Computed values

At the r²SCAN-D4//ωB97X-D3(BJ) level, the homogeneous gas-phase ligand metathesis RhH(CO)4 + SiH3N(CH3)2 → Rh(N(CH3)2)(CO)4 + SiH4 (remark: not checked against measurements; DFT didn't confirm the whole path; part of the path wasn't followed, so the barrier may be higher) shows a ΔH‡ (298 K, singlet, vs. separated reactants) of 162.5 kJ mol⁻¹.
According to HSE06, a gallium substitutional complexed with an interstitial chromium atom in silicon (Si) (charge 0, spin 5/2, about C3v symmetry, nucleus: Ga with 4 Si at 2.33 to 2.47 Å and 1 Cr at 2.51 Å, part of the defect, 2.51 Å from the atom with the most spin) (remark: the isotropic part lacks core polarization) has a principal value of A(⁶⁹Ga) closest to zero of -17.6 MHz, a middle principal value of A(⁶⁹Ga) by magnitude of -17.6 MHz and a largest-magnitude principal value of the ⁶⁹Ga hyperfine tensor of -21.5 MHz.
According to r²SCAN, substitutional Bi on the Ta site in amorphous Ni50Ta50 (averaged over sites) (remark: a learned potential made the glass) has an electrons lost by Bi according to Bader charge analysis of -0.44 e, a QTAIM atomic volume of Bi of 21.0 Å³, a Bi magnetic moment of 0 μ_B and a dNN of Bi of 2.51 Å.
According to r²SCAN+rVV10, a C atom (bonded to 3 H and C; one of 2 alike) of intact adsorbed HNEt2 on adsorbate-free Ru (0001) facet (surface coverage 0.99 nm⁻²) has a length of the shortest carbon–hydrogen bond of 1.09 Å, a longest C-H bond distance of 1.10 Å, a bond length d(C-C) of 1.51 Å and a height above the topmost non-hydrogen atom of the adsorbate-free surface of 3.2 Å.
According to HSE06 ΔSCF on r²SCAN+rVV10 geometries, a C atom (in a molecule with no bond to the surface; bonded to 2 H and 2 C; one of 2 alike) of intact adsorbed tricarbonyl(1,3-cyclohexadiene)ruthenium on hydroxylated α-Al2O3(0001), with 15.3 bridging OH per nm² (coverage 0.73 per nm²) (remark: its lab check passed, but had no case like this) has a C 1s core-level binding energy (CLBE, from the surface's pre-adsorption vacuum level, aligned to one measured peak) of 289.80 eV.
At the r²SCAN level, a Ga atom (with a share of the trapped electrons; neighbours O at 1.89, 1.90 and 2.04 Å; nearest metal Zn at 2.61 Å; 1.52 Å from the defect) at an O vacancy (charge 0; the missing O was bonded to 2 Ga and 2 Zn; nearest metals Ga at 1.5 Å, Zn at 1.6 Å, Zn at 2.3 Å, Ga at 2.7 Å and Ga at 3.5 Å) in a-In–Ga–Zn–O with cation ratio In:Ga:Zn = 1:3:6 (remark: a learned potential made the glass) shows a number of s electrons gained within the atom's sphere on introducing the defect of 0.12.
According to PBEsol on HSE06 geometries, a ruthenium substitutional in diamond (carbon) (charge +1, spin 1/2, about D2d symmetry, nucleus: Ru with 12 C at 1.82 to 2.58 Å, part of the defect and with the most spin) (remark: transition-metal guests' couplings missed their lab check; another electronic state than HSE06's; not a gapped ground state in this method; the orbital term is left out, and may be large) has an A_iso(¹⁰¹Ru) of 7.56 MHz and an axial component b of the ¹⁰¹Ru hyperfine tensor (A∥ = A_iso + 2b) of -14.0 MHz.
According to HSE06, O vacancy close to the Si(001)/HfSiO4 interface (7.4 Å deep in amorphous HfSiO4, measured from interface 2, the lower (001) face of Si, at a site with 1 Hf and 1 Si nearest neighbours) (remark: one site in one model; a metastable level; not converged with the cell's size; a lower structure may be missing; this method missed its lab check; includes rebonding) has a ΔQ (+2/+1) of 10.0 amu^½ Å.
According to harmonic transition-state theory on r²SCAN+rVV10//rev-vdW-DF2, the reaction Ti(N(CH3)2)2Cl2* → Ti(N(CH3)2)Cl2* + N(CH3)2* on Al-terminated γ-TiAl(110) precovered with 3.7 CH3CH(CH2)CH3 per nm² (slab cell with a surface area of 1.37 nm²) (remark: the same calculation in rev-vdW-DF2 missed its lab check on clean surfaces' barriers; the surface itself rearranges; the layer rearranges into a higher form than its reference, and a lower one may exist; may include a further rebuilding of the surface; the slab's lower magnetic state isn't used; may be too fast, as any rise to the separated fragments isn't counted) has a log10(kf/s⁻¹) at 200 °C of -13.2, a log10(kf/s⁻¹) at 300 °C of -9.5, a log10(kf/s⁻¹) at 400 °C of -6.8 and a log₁₀ of the reaction probability per gas-surface collision at 300 °C, without blocking by the layer of -22.7.
At the r²SCAN level, Cd-doped GaP (F-43m, 3.9×10²⁰ cm⁻³, 1.56% of Ga sites substituted) (periodic neutral impurities, r2SCAN lattice of the undoped host, spin-orbit coupling neglected) (remark: the same calculation in HSE06 missed its lab check) shows a theoretical host band gap change from the same number of free holes alone (jellium countercharge, no dopant atoms) of 0.012 eV, a hole optical effective mass (undoped host, same hole concentration, jellium background) of 0.441 m0 and an unscreened plasma energy of the undoped host at the same hole concentration with a jellium background of 1.10 eV.
According to r²SCAN on HSE06 geometries, iron replacing gallium complexed with nitrogen replacing oxygen in beta-gallium oxide (No. 12) (charge +1, spin 5/2, on the Ga site with 6 O at a mean 2.00 Å and the O site with 3 Ga at a mean 1.87 Å, about Cs symmetry, nucleus: Ga with 6 O at 1.93 to 2.07 Å, 3.07 Å from the atom with the most spin, mean of 2 alike) has a ⁶⁹Ga quadrupole coupling constant of 9.85 MHz and a Voronoi spin population of the atom of 0.004 electrons.
At the r²SCAN-D4//ωB97X-D3(BJ) level, the reactant complex of the gas-phase abstraction GaF3 + GeH3 → GaF2 + GeH3F (doublet) (remark: not checked against measurements) shows a relative enthalpy ΔH at 298 K (isolated reactants taken as zero) of -57.1 kJ mol⁻¹.
At the LAK on r²SCAN geometries level, P-4m2 InAlP2 doped with 1.4×10^21 cm^-3 Si on P sites (6.25% substitution) (ordered alloy supercell, periodic charge-neutral doping, pristine r2SCAN lattice constants, SOC not included) (remark: not checked against measurements) shows an E_VBM − EF (pristine host, rigid bands, equal hole concentration) of 0.282 eV and a N(EF) of the undoped host with rigid bands at the same hole concentration of 9.7e+21 per eV per cm³.
At the ωB97M-V//ωB97X-D3(BJ) level, the gas-phase oxidative addition Rh(EtCp)(CO) + HF → RhH(EtCp)F(CO) shows an Eckart tunneling correction factor for the highest transition state at 100 °C of 2.1, an Eckart tunneling correction factor for the highest transition state at 200 °C of 1.6, an Eckart tunneling correction factor for the highest transition state at 300 °C of 1.4 and an Eckart tunneling correction factor for the highest transition state at 400 °C of 1.3.
According to HSE06 on r²SCAN+rVV10 geometries, α-PbO2-phase TiO2 with 1 Dy on the Ti sublattice and 1 F on the O sublattice per 16-f.u. supercell (lowest-energy configuration found, zero stress) (remark: the same calculation in r2SCAN+rVV10 missed its lab check; the rutile cell can't hold a distortion that may lower it; the frozen 4f shell biases this method; these methods wrongly put other TiO2 phases below rutile; the α-PbO2-type cell's phonons weren't tested) has an E − E_rutile of -21.0 meV per formula unit.
At the harmonic transition-state theory on rev-vdW-DF2 level, the decomposition of SiH3N(CH3)2* to SiH2N(CH3)2* + H* over silicon-terminated TaSi2(10-12) with preadsorbed tantalum (17.7 atoms/nm²) (slab cell with a surface area of 1.53 nm²) (remark: this method missed its lab check on clean surfaces' barriers; the layer has a lower arrangement that the search missed; may be too fast, as any rise to the separated fragments isn't counted) shows a log₁₀ of the surface reaction probability per collision from the gas phase at 300 °C of 0.0.